1. isolated slab of 6 cation layers cleaved from bulk rutile TiO2 (P42/mnm) along the (100) plane, 2×2 slab model with a 54 Å² cross section, 3 HCl added to each of its two faces: r2SCAN on r2SCAN+rVV10 geometries (remark: not checked against measurements; these methods wrongly put other TiO2 phases below rutile) formation energy from bulk rutile (P42/mnm) and free HCl molecules at 0 K 59.5 meV per cation